Simulation summary

Crystal, Case, Functional, Remark, ¹⁷O NMR quadrupolar coupling parameter C_Q [MHz]
amorphous InGaZnO4 of low density (4.75 g/cm³), "O atom (bonded to 1 In and 2 Ga; 3.80 Å from the defect) at interstitial H (charge +1; as a hydroxyl; nearest metals Zn at 2.4 Å, Zn at 2.4 Å, Ga at 2.7 Å, In at 2.9 Å and Zn at 3.4 Å)", LAK on r²SCAN geometries, such values missed their lab check; a learned potential made the glass, 4.27